Simulation summary

At the HISS level, N on O's site with added H near the interface of amorphous HfO2 on amorphous In2O3 (0.6 Å into the amorphous In2O3 from interface 1) (remark: one site in one model; a metastable level in HSE06; the glass itself may hold the carrier; the passivant doesn't stay bonded at the defect; includes a wider rearrangement of the stack; the same calculation in HSE06 missed its lab check) shows a Fermi level above the amorphous In2O3 VBM at which charge states +3 and +2 have equal formation energy of 2.31 eV.